First-principles data

PdAs2O6 (P-31m)
functional: DFT (r2SCAN)
mean atomic volume: 10.5 Å^3/atom

Cu2O (Cmcm), (110) surface, 13.1 Å film
functional: SOGGA
remark: doubtful: it includes the strain energy of another functional's geometry
surface energy γ: 0.23 J m⁻²

WCoPt$_{2}$ (100) (I4/mmm), 7.5 Å thick film
functional: DFT (PBEsol)
surface energy γ: 2.83 J m⁻²

Sr$_{4}$Pd$_{5}$Zn$_{3}$ (P$\bar{6}$m2), Mg substitutional on Zn (Mg$_{Zn}$) (site 2 of 2), 1/9 substitution
functional: r2SCAN+SOC
remark: doubtful: it includes the strain energy of another functional's geometry
substitution energy E$_{sub}$: 0.38 eV

Y$_{2}$PtAg (P4/mmm), Fe substitutional on Pt (Fe$_{Pt}$), 1/8 substitution
functional: MACE-MPA-0 (machine-learned potential)
substitution energy E$_{sub}$: 2.74 eV

In$_{3}$Al$_{3}$P$_{5}$Sb (Pm), Ru substitutional on In (Ru$_{In}$) (next to 4 P), 1/6 substitution
functional: GAM
remark: doubtful: the moment doesn't fit the electron count, so bands are partly filled on this k-mesh
total spin magnetic moment of the cell: 1.222 μ_B
maximum atom-resolved spin moment: 0.674 μ_B

Ag$_{4}$Zn$_{4}$InGa$_{3}$ (P3m1)
functional: PET-MAD-S 1.6 (machine-learned potential)
remark: doubtful: the cell and its end members may not have kept one structure
mixing energy relative to AgZnGa and AgZnIn in the P3m1 structure: 6.016 meV atom⁻¹

NiTa2Se6, Bi substituting for Se (site 2 of 3) in a sheet, 1 in 18
functional: DFT (PBEsol)
remark: doubtful
E$_{vac}$ − E$_{F}$: 4.84 eV